Simulation summary

tungsten carbide WC (P-6m2), Br at a vacancy trap on the W sublattice, Br coordination: 6 C + 2 W by RPBE on rescaled r²SCAN geometries (remark: not checked against measurements; the small cell strains the interstitial, raising its energy) => interstitial Br–vacancy binding energy without zero-point correction (positive = attractive) 7.59 eV, trapping energy of interstitial bromine at the vacancy (positive if trapping is favourable, including r2SCAN zero-point energy) 7.62 eV
Pt-Al compound PtAl2 (Fm-3m), Br at a vacancy trap on the Al sublattice, Br coordination: 4 Pt + 6 Al by r²SCAN (remark: not checked against measurements; the lowest interstitial has a host atom off its site, which may take a high barrier to reach; in the undisturbed crystal it would dissolve less, bind to vacancies much more strongly and perhaps move faster) => interstitial Br–vacancy binding energy without zero-point correction (positive = attractive) 0.95 eV, ZPE-corrected binding energy of interstitial bromine to the vacancy (positive for attraction) 0.95 eV
Au-Al compound AuAl2 (Fm-3m), Br at a vacancy trap on the Au sublattice, bromine with 8 Al in its first coordination shell by r²SCAN (remark: not checked against measurements; the lowest interstitial has a host atom off its site, which may take a high barrier to reach; in the undisturbed crystal it would dissolve less, bind to vacancies much more strongly and perhaps move faster) => interstitial Br–vacancy binding energy without zero-point correction (positive = attractive) 3.26 eV, ZPE-corrected binding energy of interstitial bromine to the vacancy (positive for attraction) 3.27 eV
RhSi (Pnma), Br trapped at a vacancy of Si, Br next to 6 Rh and 4 Si by r²SCAN (remark: not checked against measurements; the lowest interstitial has a host atom off its site, which may take a high barrier to reach; the small cell strains the interstitial, raising its energy) => interstitial Br–vacancy binding energy without zero-point correction (positive = attractive) 5.26 eV, ZPE-corrected binding energy of interstitial bromine to the vacancy (positive for attraction) 5.26 eV